DFT results

Within r²SCAN, CuIrSrGe2 (space group I-4m2) is found to have a ⟨V_Bader⟩(Sr) of 17.8 Å³, a ⟨V_Bader⟩(Ir) of 23.5 Å³, a ⟨V_Bader⟩(Cu) of 14.3 Å³ and a ⟨V_Bader⟩(Ge) of 19.6 Å³. Within r2SCAN+rVV10, cesium nonachlorodithallate(III) (space group R-3c) is found to have a ⟨V_Bader⟩(Cs) of 36.7 Å³, a ⟨V_Bader⟩(Tl) of 18.0 Å³ and a ⟨V_Bader⟩(Cl) of 31.0 Å³. C19H10AuClF4NPS (space group P-1) was studied in r2SCAN+rVV10, where its ⟨V_Bader⟩(N) equals 15.5 Å³, its ⟨V_Bader⟩(H) equals 6.3 Å³, its ⟨V_Bader⟩(Au) equals 32.0 Å³, its ⟨V_Bader⟩(C) equals 10.6 Å³, its ⟨V_Bader⟩(P) equals 9.3 Å³ and its ⟨V_Bader⟩(S) equals 24.8 Å³. Zn3LaCa2 (space group Cmmm) was studied in r²SCAN, where its ⟨V_Bader⟩(Ca) equals 15.5 Å³, its ⟨V_Bader⟩(La) equals 25.8 Å³ and its ⟨V_Bader⟩(Zn) equals 31.4 Å³.